First-principles data

MACE-MPA-0 (machine-learned potential) predicts that HgSTe4 (Pmmn) has a lowest optical phonon at the zone centre (negative if imaginary) of -31.22 cm⁻¹.

DFT (LDA) predicts that rock salt EuO (-1% uniaxial strain parallel to [111]) (remark: doubtful) has a density of states within about 0.2 eV of the Fermi level of 0.760 states/eV per atom and a spin polarisation near the Fermi level of 82.17 %.

DFT-PBEsol gives Cs2HfCdBr6 (P-3m1) an energy of formation of -1.4 eV per atom.

rVV10 gives Ga2S2Se (P-3m1) (P = 2 GPa) a density of states within about 0.2 eV of the Fermi level of 0.528 states/eV per atom.